CuMg2O3 (space group Immm, orthorhombic), (1 0 3)-oriented surface by r²SCAN+U+rVV10 -> γ_surf 0.94 J/m2